Simulation summary

zinc blende Al0.67Sc0.33N with Ga on 33.3% of the cation sites, stress-free, one quasi-random Sc16Al16Ga16N48 cell by LDA (remark: the same calculation in HSE06 missed its lab check) => computed band gap (counting any defect levels) 2.88 eV
alpha-AlF₃, C replacing F by G0W0@r²SCAN + r²SCAN relaxation energies (remark: the host's gap may be too narrow; not converged with the cell's size; not checked against measurements) => transition level above valence band (+1/0) 6.61 eV
amorphous In-Zn oxide (In:Zn = 1:1), O atom (bonded to 1 In and 3 Zn; 3.17 Å from the defect) at an O vacancy (charge 0; the missing O was bonded to 2 In and 2 Zn; nearest metals Zn at 1.6 Å, In at 2.0 Å, Zn at 2.1 Å, In at 2.3 Å and Zn at 3.4 Å) by LAK on r²SCAN geometries (remark: such values missed their lab check; a learned potential made the glass; it may ionize in a larger cell) => quadrupole coupling C_Q of ¹⁷O -1.68 MHz
interstitial hydrogen near the interface between amorphous SiO₂ and amorphous InGaZnO₄ in model 2, on the a-SiO₂ side, 5.0 Å from interface 2, bonds: 1 O at charge +1, 1 Si at charge -1 by TASK (remark: one site in one model; a metastable level in HSE06; the same calculation in HSE06 missed its lab check) => transition level above valence band of amorphous InGaZnO4 (0/-1) 0.88 eV
gas-phase dissociation SbH2(tBu) → SbH2 + tBu by CCSD(T)//ωB97X-D3(BJ) (remark: not checked against measurements) => bond dissociation energy at 0 K 2.09 eV
Si(111), with one H on each top Si atom, etch step (*Si)SiH2F + HF(g) → *SiH + SiH2F2(g) (HF breaking the last Si-Si back bond), 1.15 nm² cell by ωB97M-V//r²SCAN+rVV10 (remark: not checked against measurements) => adsorption energy before reaction (negative if bound) -0.29 eV, reaction energy (from the separated reactants to the separated products) -1.32 eV, reaction energy (from the separated reactants to the adsorbed products, before desorption) -1.44 eV, desorption energy of the gaseous product 0.12 eV
conversion of adsorbed Ti(NH₂)I₂ and adsorbed hydrogen into adsorbed Ti(NH₂)I and adsorbed HI on N/Ti-terminated TiN(100) by rev-vdW-DF2 (remark: this method puts whole depositions too far uphill) => reaction energy (each species adsorbed separately) 1.82 eV
H_i in a-In-Ga-Zn-O (In:Ga:Zn = 1:2:1), averaged over oxygen sites bound to 2 indium, 1 gallium and 1 zinc atoms by r2SCAN (remark: a learned potential made the glass; not checked against measurements) => energy relative to the average O site (charge +1) -0.01 eV
elementary step CH₂NH* + * → CH₂* + NH* on Co(0001) by harmonic transition-state theory on rev-vdW-DF2 (remark: this method missed its lab check on barriers) => log10 of the forward rate constant in s⁻¹ (200 °C) 5.0, log10 of the forward rate constant in s⁻¹ (300 °C) 6.5, log10 of the forward rate constant in s⁻¹ (400 °C) 7.5, log10 of the backward rate constant in s⁻¹ (300 °C, per site at unit coverages) 2.0, log10 of the reaction probability per collision from the gas (300 °C) 0.0
an isolated pair of neutral Cl and Y atoms, lowest electronic state found, classical scattering by the repulsive part of the potential, Y striking Cl at rest, by laboratory energy by scalar-relativistic r²SCAN (remark: not checked against measurements) => nuclear stopping cross section (at 351 eV) 595 eV Å², nuclear stopping cross section (at 1052 eV) 1060 eV Å², nuclear stopping cross section (at 3508 eV) 1690 eV Å², nuclear stopping cross section (at 10524 eV) 2430 eV Å²
freestanding ZrO₂ membrane with (1̄01) faces and 8 cation layers, derived from the monoclinic P21/c polymorph, NH-for-O exchange at a coverage of 3 per 35 Å² on each surface by r²SCAN+rVV10 (remark: not checked against measurements) => mean bond length in cation layer 1 (counted from the surface, mean of both faces) 2.143 Å, mean bond length in cation layer 2 (counted from the surface, mean of both faces) 2.163 Å, mean bond length in cation layer 3 (counted from the surface, mean of both faces) 2.160 Å, mean bond length in cation layer 4 (counted from the surface, mean of both faces) 2.144 Å
zinc-blende GaAs [F-43m], Ti on Ga's site next to a vacancy of Ga, in the lowest form on its migration path by r2SCAN (remark: a rival form or path lies close; this method missed its lab check) => relaxation volume (charge -2, Fermi level at the valence band top) -9.4 Å³, relaxation volume (charge -2, Fermi level at the conduction band bottom) -44.9 Å³
the aqueous conversion of [Si(C2O4)2(H2O)2] (octahedral, singlet, ligand bound by 4 carboxyl O) to [Si(C2HO4)(C2O4)(OH)(H2O)2] (octahedral, singlet, ligand bound by 3 carboxyl O, protonated at carboxyl O), balanced by liquid water; ligand, in any protonation state: oxalate by LC-ωPBE-D3(BJ)/SMD//B3LYP-D4 with no outer waters (remark: not checked against measurements) => standard Gibbs energy change at 25 °C 26.2 kJ/mol
NH₃ adsorption on Ge(100)-2×1 with a single H on each atom of every dimer, adsorbed without dissociation, 0.78/nm² by r²SCAN+rVV10 => net Bader charge on the adsorbate -0.01 e, vacuum level shift on adsorption -0.23 eV
reaction Mo((CH3)3CNH)((CH3)3CN)(NH2)* → Mo((CH3)3CN)2(NH2)* + H* on Mo/N-terminated β-Mo2N(001) by optB88-vdW//rev-vdW-DF2 (remark: this method puts whole depositions too far uphill; the program warned about an electronic state) => reaction energy (each species adsorbed separately) -0.27 eV
the gas-phase dissociation RuCpEt → RuEt + Cp by B2GP-PLYP-D3(BJ)//ωB97X-D3(BJ) (remark: not checked against measurements; a species has a lower, rearranged form) => bond dissociation energy at 0 K 4.54 eV